Formula; Symmetry; System; Method; Remark; Anisotropic ¹⁹⁵Pt hyperfine coupling constant b (A∥ = a + 2b) [MHz]
diamond cubic Si; Fd-3m; Pt at a substitutional site complexed with an O interstitial, charge -1, spin 1/2, about Cs symmetry, nucleus: Pt with 4 Si at 2.29 to 2.34 Å, part of the defect and with the most spin; PBEsol on HSE06 geometries; "transition-metal guests' couplings missed their lab check; not a gapped ground state in this method; sensitive to the k-mesh; rough, as it's sensitive to the k-mesh; the orbital term is left out, and may be large"; 133